Computed values

compound, space group, system, method, remark, result
"trimethylsilylated α-cristobalite SiO2(101) (2.4 OSiMe3/nm², 2.4 OH/nm²)", -, "S atom (bonded to O of the surface; accepting 2 H bonds from O) of adsorbed atomic S, θ = 0.61 nm⁻²", r2SCAN+rVV10, "one of several forms of this termination; at best metastable, as a reacted form is lower", d(S–O_surf) 1.81 Å; shortest d(H···A) of the accepted O–H···A hydrogen bonds 2.16 Å; z coordinate relative to the highest non-hydrogen atom of the slab without adsorbate -2.3 Å
4H-silicon carbide, "P63mc, #186", "Mg_Si-O_i, 4H polytype, charge +1, spin 1/2, on the quasi-cubic site of Si, about C1 symmetry, nucleus: Mg with 1 O at 1.99 Å and 4 C at 2.02 to 2.46 Å, part of the defect, 2.1 Å from the atom with the most spin", hybrid DFT (HSE06), the isotropic part lacks core polarization, principal value of A(²⁵Mg) with the lowest magnitude -3.61 MHz; principal value of A(²⁵Mg) with the second-largest magnitude 8.65 MHz; largest-magnitude ²⁵Mg A-tensor eigenvalue 9.22 MHz
bare GaAs(110), -, "N atom (in N2, which has no bond to the surface; bonded to N; one of 2 alike) of reacted N2O (split into N2 (with no bond to the surface) and O (on Ga)), coverage 0.74 per nm²", HSE06 ΔSCF on r2SCAN+rVV10 geometries, "not checked against measurements; other products may be lower; less sure, as electrons probably drifted into a level that the hole pulls down; a charge-transfer final state, so the main line may lie higher", N 1s binding energy shift relative to N bonded to N in gas-phase N2O -2.01 eV
"Si-H bond scission in SiH2(NH2)-H by HF2⁻ in aqueous solution, as a model of hydrogen-rich nitride or polysilazane", -, "3 added explicit waters, c(etchant) = 1 mol/L, along the associative path", LC-ωPBE-D3(BJ)/SMD//B3LYP-D4, this method missed its lab check, "G(Int3) − G(separated reactants) at 25 °C (Int3: bond cleaved, new group on the centre) 27.4 kJ/mol; ΔG(isolated reactants → H-transfer TS4) at 25 °C 42.1 kJ/mol; relative Gibbs energy of the post-reaction complex (25 °C, separated reactants as zero) -75.0 kJ/mol"
hydrolysis of the Si–F bond in Si(SiH3)3–F (a cluster model of halogen-etched silicon) in aqueous solution, -, "1 additional explicit water molecule(s), neat water, direct mechanism without adduct", LC-ωPBE-D3(BJ)/SMD//B3LYP-D4, this method missed its lab check, Gibbs free energy barrier at 25 °C (largest rise from the reactants or any preceding minimum) 101.9 kJ/mol; log10 of the Eyring rate constant per bond (s⁻¹) in pure water at 25 °C -5.1
bond cleavage in HCOOH* yielding HCOO* and H* on the (111) facet of Rh after preadsorption of 1.9 C5H4Et per nm², -, in-plane cell area 1.57 nm², RPBE//rev-vdW-DF2, not checked against measurements, reaction energy with each species adsorbed separately -0.75 eV
aq. reaction producing Ge(OH)3(NH2) + GeF3(OH) from H2O + Ge(OH)3(NHGeF3), -, "undissociated solutes at 1 mol L⁻¹ in pure water, no explicit solvent molecules", PBE0-D3(BJ)/SMD//B3LYP-D4, checked against only a few measurements, ΔG_rxn at 25 °C -5.9 kJ/mol
single quintuple layer of Al2Se2Te in the α-In2Se3 type with Se-Al-Se-Al-Te atomic sheets from the bottom, -, relaxed from a polar starting structure with the fourfold-coordinated metal at the bottom and the sixfold-coordinated one on top, HSE06 on r2SCAN+rVV10 geometries, not checked against measurements, E_VBM(Γ) − E_vac (top side) -5.616 eV; E_CBM(Γ) − E_vac (top side) -4.696 eV
amorphous Ga-Zn mixed oxide with a molar Ga-to-Zn ratio of 1:1, -, "O atom (bonded to 1 Ga and 2 Zn; 3.76 Å from the defect) at an O vacancy (charge 0; the missing O was bonded to 1 Ga and 3 Zn; nearest metals Zn at 1.4 Å, Zn at 1.8 Å, Zn at 2.1 Å, Ga at 2.2 Å and Ga at 3.5 Å)", DFT (r2SCAN), such values missed their lab check; a learned potential made the glass, ¹⁷O quadrupole coupling constant (C_Q) 5.03 MHz; quadrupolar asymmetry parameter η_Q 0.24
silicon-rich amorphous SiN:H network in which H makes up 13% of the atoms (Si52N56H16 cell), -, "one He atom, at one cell's bottleneck, in a ring of 6 Si and 6 N atoms, centred 1.89 Å from the nearest atom of the undisturbed glass, closest contact He to N 2.14 Å", r2SCAN+rVV10, the glass is a bond-switching model, "hop distance over the barrier 6.2 Å; maximum net host-atom displacement Δr_max for the jump 0.3 Å; single-hop migration barrier from the shallower site (coarser settings) 0.97 eV; barrier height of that single hop above the lower of its two minima, at coarser numerical settings 1.22 eV"
Co_6 cluster on the clean AlN(10-10) surface, -, without surface reaction, HSE06+D3(BJ)//r2SCAN+rVV10, "the same calculation in r2SCAN+rVV10 missed its lab check; a larger cell may hold a lower, longer shape; the flat form isn't level", heaped or upright minus flat-lying energy difference -0.05 eV
second transition state in the aqueous cleavage of the Si-C bond of Si(OH)2F-CH3 (a cluster model of a low-k organosilicate) by F⁻ with NH4⁺, -, "3 further explicit waters, etchant at 1 mol/L, its parts already together, associative path; at this point: Si-C breaks and H transfer", ωB97M-V/SMD//B3LYP-D4, -, Wiberg bond index of the Si–C bond to the leaving group 0.24; intrinsic atomic orbital (IAO) charge on the Si center 1.97 e; IAO atomic charge on the departing C atom -0.97 e